Simulation summary

ScV3O4Cl4 (space group #42) by HSE12 (remark: doubtful: it includes the strain energy of another functional's geometry) → energy of mixing from ScOCl and VOCl in the Pmmn structure 6.614 meV/atom